According to GGA-PBE, Zn5Hg3Se8 [#6] (under biaxial strain of +2% in the (001) plane) has an atomic volume of 27 Å³ per atom.